Computed values

HSE06 (relaxed in HSE06) gives Cl occupying the oxygen site in amorphous 1:1:2 In-Ga-Zn oxide (at an O site originally bonded to Zn at 1.93 Å, Zn at 2.01 Å, In at 2.08 Å, Zn at 2.11 Å) (remark: a learned potential made the glass; not checked against measurements; one site in one model; includes a lasting rearrangement of the glass) a Fermi level, counted upwards from the conduction band minimum, at which the ion takes two electrons and parts into a neutral O vacancy and a distant ion (charge +1) of 0.33 eV.
DD-PBE0 gives F on O's site in amorphous Ga-Zn oxide (Ga:Zn = 1:1) (mean over sites) (remark: a learned potential made the glass; not checked against measurements) a Fermi level, counted upwards from the conduction band minimum, at which the ion takes two electrons and parts into a neutral O vacancy and a distant ion (charge +1) of -0.45 eV.
HISS predicts that O-site F in amorphous In-Zn mixed oxide ([In]:[Zn] = 1:3) (at an O site originally bonded to Zn at 1.92 Å, Zn at 1.96 Å, Zn at 1.99 Å, Zn at 2.02 Å) (remark: a learned potential made the glass; not checked against measurements; one site in one model; includes a lasting rearrangement of the glass) has a Fermi level, counted upwards from the conduction band minimum, at which the ion takes two electrons and parts into a neutral O vacancy and a distant ion (charge +1) of 0.89 eV.
DD-PBE0 gives F_O in a-InGaZnO4 (cooling rate 3 K/ps) (at an O site originally bonded to Ga at 1.89 Å, Ga at 1.89 Å, Ga at 1.92 Å) (remark: a learned potential made the glass; not checked against measurements; one site in one model; includes a lasting rearrangement of the glass) a Fermi level, counted upwards from the conduction band minimum, at which the ion takes two electrons and parts into a neutral O vacancy and a distant ion (charge +1) of 0.54 eV.
HSE06 predicts that F on O's site in amorphous In-Ga-Zn oxide (In:Ga:Zn = 2:1:1) (at an O site originally bonded to Ga at 1.86 Å, Ga at 1.90 Å, In at 2.05 Å) (remark: a learned potential made the glass; not checked against measurements; one site in one model; includes a lasting rearrangement of the glass) has a Fermi level, counted upwards from the conduction band minimum, at which the ion takes two electrons and parts into a neutral O vacancy and a distant ion (charge +1) of 0.47 eV.
DD-PBE0 predicts that O-site F in amorphous Ga-Zn mixed oxide ([Ga]:[Zn] = 2:1) (at an O site originally bonded to Ga at 1.85 Å, Ga at 2.03 Å, Zn at 2.12 Å, Zn at 2.15 Å) (remark: a learned potential made the glass; not checked against measurements; one site in one model) has a Fermi level, counted upwards from the conduction band minimum, at which the ion takes two electrons and parts into a neutral O vacancy and a distant ion (charge +1) of -0.16 eV.
HSE06 gives F occupying the oxygen site in amorphous 1:3:6 In-Ga-Zn oxide (at an O site originally bonded to Ga at 1.85 Å, Zn at 1.96 Å, Zn at 2.05 Å, In at 2.63 Å) (remark: a learned potential made the glass; not checked against measurements; one site in one model) a Fermi level, counted upwards from the conduction band minimum, at which the ion takes two electrons and parts into a neutral O vacancy and a distant ion (charge +1) of 0.37 eV.
r²SCAN gives F occupying the oxygen site in amorphous 1:2:1 In-Ga-Zn oxide (mean over sites) (remark: a learned potential made the glass; not checked against measurements; the sites that gave a value needn't be typical) a Fermi level, counted upwards from the conduction band minimum, at which the ion takes two electrons and parts into a neutral O vacancy and a distant ion (charge +1) of 0.70 eV.
HSE06 (relaxed in HSE06) predicts that O-site F in amorphous Ga-Zn mixed oxide ([Ga]:[Zn] = 5:1) (at an O site originally bonded to Ga at 1.90 Å, Ga at 1.92 Å, Zn at 2.01 Å, Zn at 2.12 Å) (remark: a learned potential made the glass; not checked against measurements; one site in one model; includes a lasting rearrangement of the glass) has a Fermi level, counted upwards from the conduction band minimum, at which the ion takes two electrons and parts into a neutral O vacancy and a distant ion (charge +1) of 0.34 eV.
DD-PBE0 predicts that Cl occupying the oxygen site in amorphous 2:3:1 In-Ga-Zn oxide (at an O site originally bonded to Ga at 1.85 Å, Ga at 2.02 Å, In at 2.09 Å) (remark: a learned potential made the glass; not checked against measurements; one site in one model) has a Fermi level, counted upwards from the conduction band minimum, at which the ion takes two electrons and parts into a neutral O vacancy and a distant ion (charge +1) of 0.07 eV.
DD-PBE0 gives O-site F in amorphous Ga-Zn mixed oxide ([Ga]:[Zn] = 1:5) (at an O site originally bonded to Zn at 1.93 Å, Zn at 1.95 Å, Zn at 1.95 Å, Zn at 2.02 Å) (remark: a learned potential made the glass; not checked against measurements; one site in one model) a Fermi level, counted upwards from the conduction band minimum, at which the ion takes two electrons and parts into a neutral O vacancy and a distant ion (charge +1) of -0.50 eV.
HISS predicts that F occupying the oxygen site in amorphous 1:3:2 In-Ga-Zn oxide (at an O site originally bonded to Ga at 1.86 Å, Ga at 1.89 Å, In at 2.19 Å) (remark: a learned potential made the glass; not checked against measurements; one site in one model) has a Fermi level, counted upwards from the conduction band minimum, at which the ion takes two electrons and parts into a neutral O vacancy and a distant ion (charge +1) of 0.00 eV.